At the DD-PBE0 level, an O vacancy in amorphous InGaZnO4 of low density (5.24 g/cm³) (168-atom sample no. 1) (remark: a learned potential made the glass; not checked against measurements; corrected for the glass's own relaxation) shows an effective long-range hopping barrier with the deepest site as energy zero, charge +2 of 1.37 eV.
At the r2SCAN meta-GGA level, V_O in a-Ga-Zn-O (Ga:Zn = 1:1) (162-atom sample no. 8) (remark: a learned potential made the glass; not checked against measurements) shows an effective long-range hopping barrier with the deepest site as energy zero, charge +2 of 2.27 eV.
At the HSE06 hybrid DFT level, amorphous indium gallium zinc oxide (In:Ga:Zn = 1:2:1 in atomic ratio) with interstitial hydrogen (171-atom sample no. 4) (remark: a learned potential made the glass; the activation energy is too high, to judge by measurements) shows an effective long-range hopping barrier with the deepest site as energy zero, charge +1 of 1.49 eV.
According to HISS, interstitial hydrogen in amorphous gallium zinc oxide (Ga:Zn = 1:5) (150-atom sample no. 3) (remark: a learned potential made the glass; the activation energy is too high, to judge by measurements) has an effective long-range hopping barrier with the deepest site as energy zero, charge +1 of 1.28 eV.